Simulation summary

Task: estimate the r²SCAN on HSE06 geometries result for a substitutional Ni atom (Ni_Si) in c-Si (charge -2, spin 1, about C3v symmetry, nucleus: Si with 4 Si at 2.34 to 2.36 Å, 3.95 Å from the atom with the most spin, mean of 3 alike) (remark: the isotropic part lacks core polarization).
Answer: ²⁹Si isotropic hyperfine coupling constant 4.69 MHz and ²⁹Si anisotropic HFCC A_aniso (A∥ = A_iso + 2A_aniso) 0.20 MHz

Task: estimate the PBEsol on HSE06 geometries result for a vacancy of Si next to interstitial H in 4H-SiC (space group P63mc) (4H polytype, charge -2, spin 1/2, on the quasi-cubic site of Si, about C1 symmetry, nucleus: Si with 4 C at 1.83 to 1.90 Å, 1.83 Å from the atom with the most spin, the lower in isotropic coupling's size of 2 such) (remark: the isotropic part lacks core polarization).
Answer: ²⁹Si isotropic hyperfine coupling constant 21.3 MHz and ²⁹Si anisotropic HFCC A_aniso (A∥ = A_iso + 2A_aniso) 0.47 MHz

Q: What does PBEsol on HSE06 geometries give for the Fe interstitial (Fe_i) in beta-Si3N4 (space group P6_3/m, #176) (charge +2, spin 2, about Ci symmetry, nucleus: Si with 4 N at 1.70 to 1.77 Å, 2.83 Å from the atom with the most spin, mean of 2 alike, the higher in isotropic coupling's size of 2 such) (remark: the isotropic part lacks core polarization)?
A: The ²⁹Si isotropic hyperfine coupling constant is -0.06 MHz and the ²⁹Si anisotropic HFCC A_aniso (A∥ = A_iso + 2A_aniso) is -0.59 MHz.

Task: estimate the HSE06 result for the Ge-C pair (Ge_Si–C_O) in alpha-quartz SiO2 (space group P3_221, #154) (charge -1, spin 1/2, about C1 symmetry, nucleus: Si with 3 O at 1.63 to 1.65 Å and 1 C at 1.76 Å, 1.76 Å from the atom with the most spin) (remark: the isotropic part lacks core polarization).
Answer: ²⁹Si isotropic hyperfine coupling constant 45.3 MHz and ²⁹Si anisotropic HFCC A_aniso (A∥ = A_iso + 2A_aniso) -3.08 MHz